Calculated properties

Q: What does PW6B95-D3(BJ)//ωB97X-D3(BJ) give for the exit-channel complex of the gas-phase IrCl(CO)3 + AlI3 → IrI(CO)3 + AlClI2 ligand exchange (spin singlet) (remark: not checked against measurements)?
A: The enthalpy change from the free reactants at 298 K is -126.4 kJ/mol.

Task: estimate the ωB97M-V//ωB97X-D3(BJ) result for the entrance-channel complex of the gas-phase Nb(CH$_3$O)$_2$Cl$_3$ + CH$_3$OH → Nb(CH$_3$O)$_3$Cl$_2$ + HCl protolysis (singlet) (remark: not checked against measurements).
Answer: enthalpy change from the free reactants at 298 K -83.0 kJ/mol

Task: estimate the PW6B95-D3(BJ)//ωB97X-D3(BJ) result for the reactant complex of the gas-phase insertion Si(CH3)3(N(CH3)2) + GeH2 → CH3GeH2Si(CH3)2N(CH3)CH3 (singlet) (remark: not checked against measurements).
Answer: enthalpy change from the free reactants at 298 K -111.1 kJ/mol

Q: What does r²SCAN-D4//ωB97X-D3(BJ) give for the reactant-side complex in the gas-phase protolytic ligand exchange TaI$_5$ + (CH$_3$)$_3$CNH$_2$ → Ta((CH$_3$)$_3$CNH)I4 + HI (singlet) (remark: not checked against measurements)?
A: The enthalpy change from the free reactants at 298 K is -95.0 kJ/mol.

Task: estimate the r²SCAN-D4//ωB97X-D3(BJ) result for the product complex of the gas-phase ligand exchange NiHCl + AlH3 → NiH2 + AlH2Cl (triplet) (remark: not checked against measurements).
Answer: enthalpy change from the free reactants at 298 K -196.5 kJ/mol

Task: estimate the PBE0-D3(BJ)//ωB97X-D3(BJ) result for the product complex of the gas-phase ligand exchange CoCl2 + SiH2I2 → CoClI + SiH2ClI (quartet) (remark: not checked against measurements).
Answer: enthalpy change from the free reactants at 298 K -81.4 kJ/mol

Task: estimate the PW6B95-D3(BJ)//ωB97X-D3(BJ) result for the entrance-channel complex of the gas-phase Zr(OH)$_2$F$_2$ + H$_2$O → Zr(OH)$_3$F + HF protolysis (singlet) (remark: not checked against measurements).
Answer: enthalpy change from the free reactants at 298 K -52.8 kJ/mol

Q: What does r²SCAN-D4//ωB97X-D3(BJ) give for an intermediate in the gas-phase formation of Ta(CH$_3$O)$_4$(CH$_3$) and Al(CH$_3$O)(CH$_3$)$_2$ from Ta(CH$_3$O)$_5$ and Al(CH$_3$)$_3$ via ligand exchange (singlet, with both the old and the new bonds) (remark: not checked against measurements)?
A: The enthalpy change from the free reactants at 298 K is -125.0 kJ/mol.

Q: What does r²SCAN-D4//ωB97X-D3(BJ) give for an intermediate in the gas-phase formation of IrH(CO)$_3$ and SiHCl$_3$ from IrCl(CO)$_3$ and SiH$_2$Cl$_2$ via ligand exchange (singlet, whose only reacting bonds are the old Ir-Cl and the new Ir-H) (remark: not checked against measurements)?
A: The enthalpy change from the free reactants at 298 K is -59.3 kJ/mol.

Task: estimate the ωB97M-V//ωB97X-D3(BJ) result for an intermediate of the gas-phase ligand exchange Nb((CH3)3CN)(N(CH3)2)3 + Al(CH3)2Cl → Nb((CH3)3CN)(N(CH3)2)2Cl + Al(N(CH3)2)(CH3)2 (singlet, with both the old and the new bonds) (remark: not checked against measurements).
Answer: enthalpy change from the free reactants at 298 K -154.1 kJ/mol

Q: What does PBE0-D3(BJ)//ωB97X-D3(BJ) give for the Hf(CH$_3$)I$_3$···In(CH$_3$)$_2$I product complex formed by gas-phase ligand exchange between HfI$_4$ and In(CH$_3$)$_3$ (singlet) (remark: not checked against measurements)?
A: The enthalpy change from the free reactants at 298 K is -82.9 kJ/mol.

Q: What does r²SCAN-D4//ωB97X-D3(BJ) give for the reactant-side complex in the gas-phase protolytic ligand exchange MoBr$_4$ + HN(CH$_3$)$_2$ → Mo(N(CH$_3$)$_2$)Br$_3$ + HBr (triplet) (remark: not checked against measurements)?
A: The enthalpy change from the free reactants at 298 K is -102.1 kJ/mol.

Q: What does ωB97M-V//ωB97X-D3(BJ) give for the product complex of the gas-phase ligand exchange Rh(EtCp)(cod) + AlH3 → RhH(cod) + AlH2(EtCp) (singlet; cod: 1,5-cyclooctadiene) (remark: not checked against measurements)?
A: The enthalpy change from the free reactants at 298 K is -86.8 kJ/mol.

Task: estimate the r²SCAN-D4//ωB97X-D3(BJ) result for the entrance-channel complex of the gas-phase Ga(CH$_3$)$_2$(OH) + H$_2$O → Ga(CH$_3$)(OH)$_2$ + CH$_4$ protolysis (singlet) (remark: not checked against measurements).
Answer: enthalpy change from the free reactants at 298 K -55.3 kJ/mol

Q: What does ωB97M-V//ωB97X-D3(BJ) give for the reactant complex of the gas-phase abstraction Nb(N(CH3)2)5 + OH → Nb(CH3NCH2)(N(CH3)2)4 + H2O (doublet) (remark: not checked against measurements)?
A: The enthalpy change from the free reactants at 298 K is -200.3 kJ/mol.

Q: What does PW6B95-D3(BJ)//ωB97X-D3(BJ) give for the prereaction complex for the ligand exchange NbH$_2$Cl$_3$(g) + SiH$_4$(g) → NbH$_3$Cl$_2$(g) + SiH$_3$Cl(g) (singlet) (remark: not checked against measurements)?
A: The enthalpy change from the free reactants at 298 K is -13.8 kJ/mol.